Simulation summary

Compound; System; Method; Mean Sn–OH bond distance [Å]; Mean Sn–O(aqua) distance [Å]; Average number of HBs donated to the outer solvating waters; Mean number of H-bonds accepted by the solute from the outer waters
aqueous [Sn(OH)2(H2O)]; trigonal pyramidal, singlet; B3LYP-D4/C-PCM with 12 explicit outer waters; 2.107; 2.325; 3; 4.5